First-principles data

ωB97M-V/SMD//B3LYP-D4 predicts that the aqueous cleavage of the B-O bond of B(OH)2-OSi(OH)3 (a cluster model of borosilicate glass) by water (helped by NH4⁺) (3 further explicit waters, etchant at 1 mol/L, an alternative to the lowest path found, associative path) (remark: this method missed its lab check) has a Gibbs energy of activation at 25 °C taken as the largest increase from the reactants or any preceding minimum of 69.2 kJ/mol.
ωB97M-V/SMD//B3LYP-D4 gives Si-N bond breaking by H2O (aqueous, Si3N4 cluster model Si(NH<sub>2</sub>)<sub>3</sub>-NH<sub>2</sub>) (pure water, 3 explicit water molecules added, via the associative pathway) (remark: this method missed its lab check; ωB97M-V's Si-N barriers are far below those from measured etch rates) a Gibbs energy of activation at 25 °C taken as the largest increase from the reactants or any preceding minimum of 74.8 kJ/mol and a log₁₀(k<sub>TST</sub>/s⁻¹) per bond (pure H₂O, 25 °C) of -0.3.
ωB97M-V/C-PCM//B3LYP-D4 gives the aqueous cleavage of the Si-Si bond of SiF-Si at a corner of a ten-atom cage cut from silicon and capped with H, as on a (111) face (a cluster model of silicon) by F⁻ (1 M etchant, 3 more waters treated explicitly, associative channel, distinct from the lowest-lying path found) (remark: this method missed its lab check) a Gibbs energy of activation at 25 °C taken as the largest increase from the reactants or any preceding minimum of 69.5 kJ/mol.
ωB97M-V/SMD//B3LYP-D4 gives the aqueous cleavage of the Si-Si bond of SiH2(OH)-SiH2PH2 (a cluster model of phosphorus-doped silicon) by HF (3 further explicit waters, etchant at 1 mol/L, associative path) (remark: this method missed its lab check) a Gibbs energy of activation at 25 °C taken as the largest increase from the reactants or any preceding minimum of 83.1 kJ/mol, a log10(k<sub>Eyring</sub>/s⁻¹) per bond at 25 °C with 1 mol/L etchant of -1.8 and a log10 of the dilute-limit bimolecular TST rate constant per bond in M⁻¹ s⁻¹ at 25 °C of -1.8.
DLPNO-CCSD(T)/CBS//B3LYP-D4 plus ωB97M-V/SMD solvation predicts that the hydrolysis of the Si-Si bond in Si(SiH<sub>3</sub>)<sub>2</sub>F-SiH<sub>3</sub> (a cluster model of silicon) in aqueous solution (+3 explicit H2O, pure H2O, associative, not the lowest path found) (remark: this method missed its lab check) has a Gibbs energy of activation at 25 °C taken as the largest increase from the reactants or any preceding minimum of 127.7 kJ/mol.
PBE0-D3(BJ)/SMD//B3LYP-D4 predicts that OH⁻ attack on a Si(OH)<sub>3</sub>-NHCH<sub>3</sub> cluster representing SiCN with Si–N bond rupture in aqueous medium (1 M etchant, 3 more waters treated explicitly, associative channel, distinct from the lowest-lying path found) (remark: this method missed its lab check; ωB97M-V's Si-N barriers are far below those from measured etch rates) has a Gibbs energy of activation at 25 °C taken as the largest increase from the reactants or any preceding minimum of 57.5 kJ/mol.
ωB97M-V/C-PCM//B3LYP-D4 gives OH⁻ attack on a Ga(OH)<sub>2</sub>(H<sub>2</sub>O)-NH<sub>2</sub> cluster representing GaN with Ga–N bond rupture in aqueous medium (hydrolytic pathway, 1 M etchant, 3 added explicit waters) (remark: this method missed its lab check; the metal has fewer neighbors than in many solids, so may react far more easily than its film; the metal may hold too few waters; ωB97M-V's barriers on metals are below measured ones) a Gibbs energy of activation at 25 °C taken as the largest increase from the reactants or any preceding minimum of 0.0 kJ/mol and a log10(k<sub>Eyring</sub>/s⁻¹) per bond at 25 °C with 1 mol/L etchant of 12.8.
r²SCAN-D4/SMD//B3LYP-D4 predicts that Si–O bond rupture in Si(OH)<sub>3</sub>-OH on reaction with HF in aqueous medium (1 M etchant, 2 more waters treated explicitly, associative channel, distinct from the lowest-lying path found) (remark: this method missed its lab check) has a Gibbs energy of activation at 25 °C taken as the largest increase from the reactants or any preceding minimum of 62.0 kJ/mol.
PBE0-D3(BJ)/SMD//B3LYP-D4 predicts that the reaction of the silicon oxynitride model cluster Si(NHSiH<sub>3</sub>)(OSiH<sub>3</sub>)(OH)-OSiH<sub>3</sub> with HF and H<sub>3</sub>O⁺ in water to break the Si–O bond (microsolvated by 3 additional H2O, c(preassociated etchant) = 1 mol/L, competing associative path, not the lowest path found) (remark: this method missed its lab check) has a Gibbs energy of activation at 25 °C taken as the largest increase from the reactants or any preceding minimum of 49.0 kJ/mol.
ωB97M-V/C-PCM//B3LYP-D4 gives the Si-C bond-breaking step in wet etching of low-k SiCOH (modeled by the Si(OSiH<sub>3</sub>)(OH)<sub>2</sub>-CH<sub>3</sub> cluster) by aqueous HF<sub>2</sub>⁻ (1 M etchant, 3 more waters treated explicitly, associative channel) (remark: this method missed its lab check) a Gibbs energy of activation at 25 °C taken as the largest increase from the reactants or any preceding minimum of 163.2 kJ/mol and a log10(k<sub>Eyring</sub>/s⁻¹) per bond at 25 °C with 1 mol/L etchant of -15.8.
DLPNO-CCSD(T)/CBS//B3LYP-D4 plus ωB97M-V/SMD solvation gives the reaction of water with Si(OH)F<sub>2</sub>–CH<sub>2</sub>SiH<sub>3</sub> (model compound for SiC or SiCO) that cleaves the Si–C linkage in aqueous solution (+3 explicit H2O, pure H2O, associative, not the lowest path found) (remark: this method missed its lab check) a Gibbs energy of activation at 25 °C taken as the largest increase from the reactants or any preceding minimum of 175.8 kJ/mol.
LC-ωPBE-D3(BJ)/SMD//B3LYP-D4 predicts that the aqueous cleavage of the Si-O bond of Si(CH3)(OH)2-OSiH3 (a cluster model of a low-k organosilicate) by HF with acetic acid (3 further explicit waters, etchant at 1 mol/L, its parts already together, associative path) (remark: this method missed its lab check) has a Gibbs energy of activation at 25 °C taken as the largest increase from the reactants or any preceding minimum of 61.4 kJ/mol and a log10(k<sub>Eyring</sub>/s⁻¹) per bond at 25 °C with 1 mol/L pre-associated etchant of 2.0.
r²SCAN-D4/SMD//B3LYP-D4 gives the ethylenediamine-assisted Si–Ge hydrolysis step in the aqueous etching of SiGe (modeled by the SiH<sub>2</sub>(GeH<sub>3</sub>)-GeH<sub>3</sub> cluster) (1 M etchant, 3 more waters treated explicitly, associative channel) (remark: this method missed its lab check; ωB97M-V's barriers for Ge and SiGe are far above those from measured etch rates) a Gibbs energy of activation at 25 °C taken as the largest increase from the reactants or any preceding minimum of 66.2 kJ/mol and a log10(k<sub>Eyring</sub>/s⁻¹) per bond at 25 °C with 1 mol/L etchant of 1.2.
PBE0-D3(BJ)/SMD//B3LYP-D4 gives H<sub>3</sub>PO<sub>4</sub>-assisted hydrolysis of the Si–N bond in the silicon nitride cluster model SiF<sub>3</sub>-N(SiH<sub>3</sub>)<sub>2</sub> in aqueous solution (1 M etchant, 3 more waters treated explicitly, associative channel) (remark: this method missed its lab check; a lower path may exist; ωB97M-V's Si-N barriers are far below those from measured etch rates) a Gibbs energy of activation at 25 °C taken as the largest increase from the reactants or any preceding minimum of 40.4 kJ/mol and a log10(k<sub>Eyring</sub>/s⁻¹) per bond at 25 °C with 1 mol/L etchant of 5.7.
ωB97M-V/SMD//B3LYP-D4 gives the aqueous cleavage of the Si-O bond of Si(OH)3-OSi(OH)F2 (a cluster model of SiO2) by F⁻ (3 further explicit waters, etchant at 1 mol/L, associative path) (remark: this method missed its lab check) a Gibbs energy of activation at 25 °C taken as the largest increase from the reactants or any preceding minimum of 37.2 kJ/mol, a log10(k<sub>Eyring</sub>/s⁻¹) per bond at 25 °C with 1 mol/L etchant of 6.3 and a log10 of the dilute-limit bimolecular TST rate constant per bond in M⁻¹ s⁻¹ at 25 °C of 7.7.
PBE0-D3(BJ)/SMD//B3LYP-D4 predicts that Si–O bond cleavage in the tin silicate cluster model Si(OH)<sub>3</sub>–OSn(OH)<sub>3</sub> by F⁻ in aqueous solution (1 M etchant, 3 more waters treated explicitly, associative channel, distinct from the lowest-lying path found) (remark: this method missed its lab check; the metal has fewer neighbors than in many solids, so may react far more easily than its film; the metal may hold too few waters; forms with a further bridge, which can be much lower, were left out) has a Gibbs energy of activation at 25 °C taken as the largest increase from the reactants or any preceding minimum of 77.1 kJ/mol.
PBE0-D3(BJ)/SMD//B3LYP-D4 gives hydrolytic cleavage of the silicon–oxygen bond of the SiO<sub>2</sub> model compound Si(OH)<sub>3</sub>-OSiH<sub>3</sub> facilitated by aqueous H<sub>2</sub>SO<sub>4</sub> (3 additional explicit water molecules, 1 M preassociated etchant, associative pathway) (remark: this method missed its lab check) a Gibbs energy of activation at 25 °C taken as the largest increase from the reactants or any preceding minimum of 75.0 kJ/mol and a log10(k<sub>Eyring</sub>/s⁻¹) per bond at 25 °C with 1 mol/L pre-associated etchant of -0.3.
PBE0-D3(BJ)/SMD//B3LYP-D4 predicts that the reaction of the SiO<sub>2</sub> model cluster Si(OSiH<sub>3</sub>)<sub>3</sub>-OH with two molecules of HF in water that breaks the Si–O bond (3 additional explicit water molecules, 1 M preassociated etchant, associative pathway) (remark: this method missed its lab check) has a Gibbs energy of activation at 25 °C taken as the largest increase from the reactants or any preceding minimum of 70.7 kJ/mol and a log10(k<sub>Eyring</sub>/s⁻¹) per bond at 25 °C with 1 mol/L pre-associated etchant of 0.4.
PBE0-D3(BJ)/SMD//B3LYP-D4 gives OH⁻-induced rupture of the Si–C bond of Si(OH)<sub>3</sub>-CH<sub>2</sub>SiH<sub>3</sub> (a molecular model of SiC or SiCO) in aqueous media (1 M etchant, 6 more waters treated explicitly, associative channel) (remark: this method missed its lab check; B3LYP-D4 and ωB97M-V disagree, so the saddle may be misplaced) a Gibbs energy of activation at 25 °C taken as the largest increase from the reactants or any preceding minimum of 116.5 kJ/mol and a log10(k<sub>Eyring</sub>/s⁻¹) per bond at 25 °C with 1 mol/L etchant of -7.6.
ωB97M-V/SMD//B3LYP-D4 gives HF<sub>2</sub>⁻ attack on a Si(OSiH<sub>3</sub>)<sub>3</sub>-OSiH<sub>3</sub> cluster representing SiO<sub>2</sub> with Si–O bond rupture in aqueous medium (1 M etchant, 3 more waters treated explicitly, associative channel) (remark: this method missed its lab check) a Gibbs energy of activation at 25 °C taken as the largest increase from the reactants or any preceding minimum of 54.1 kJ/mol, a log10(k<sub>Eyring</sub>/s⁻¹) per bond at 25 °C with 1 mol/L etchant of 3.3 and a log10 of the dilute-limit bimolecular TST rate constant per bond in M⁻¹ s⁻¹ at 25 °C of 3.3.
r²SCAN-D4/SMD//B3LYP-D4 gives HCl-mediated Si–N bond cleavage in the Si(NH<sub>2</sub>)<sub>2</sub>(OH)-NHSiH<sub>3</sub> cluster model of SiN_x in water (3 additional explicit water molecules, 1 M preassociated etchant, associative pathway) (remark: this method missed its lab check; probably overstates the barrier, as another protonated group would leave first; ωB97M-V's Si-N barriers are far below those from measured etch rates) a Gibbs energy of activation at 25 °C taken as the largest increase from the reactants or any preceding minimum of 108.0 kJ/mol and a log10(k<sub>Eyring</sub>/s⁻¹) per bond at 25 °C with 1 mol/L pre-associated etchant of -6.1.
ωB97M-V/C-PCM//B3LYP-D4 gives Si(OH)<sub>3</sub>-SiH<sub>3</sub> + HF + H<sub>3</sub>O⁺ (aqueous Si–Si cleavage, Si cluster model) (3 additional explicit water molecules, 1 M preassociated etchant, associative pathway) (remark: this method missed its lab check) a Gibbs energy of activation at 25 °C taken as the largest increase from the reactants or any preceding minimum of 119.4 kJ/mol and a log10(k<sub>Eyring</sub>/s⁻¹) per bond at 25 °C with 1 mol/L pre-associated etchant of -8.1.
PBE0-D3(BJ)/SMD//B3LYP-D4 gives H<sub>3</sub>PO<sub>4</sub>-mediated Si–N bond cleavage in the Si(OH)<sub>3</sub>-NHSiF<sub>3</sub> cluster model of SiN_x in water (1 M etchant, 3 more waters treated explicitly, associative channel) (remark: this method missed its lab check; ωB97M-V's Si-N barriers are far below those from measured etch rates) a Gibbs energy of activation at 25 °C taken as the largest increase from the reactants or any preceding minimum of 61.7 kJ/mol and a log10(k<sub>Eyring</sub>/s⁻¹) per bond at 25 °C with 1 mol/L etchant of 2.0.
LC-ωPBE-D3(BJ)/SMD//B3LYP-D4 gives aqueous-phase Si–N bond scission by F⁻/NH<sub>4</sub>⁺ in the SiN_x model cluster Si(OH)<sub>3</sub>-NH<sub>2</sub> (3 additional explicit water molecules, 1 M preassociated etchant, associative pathway) (remark: this method missed its lab check; ωB97M-V's Si-N barriers are far below those from measured etch rates) a Gibbs energy of activation at 25 °C taken as the largest increase from the reactants or any preceding minimum of 44.9 kJ/mol and a log10(k<sub>Eyring</sub>/s⁻¹) per bond at 25 °C with 1 mol/L pre-associated etchant of 4.9.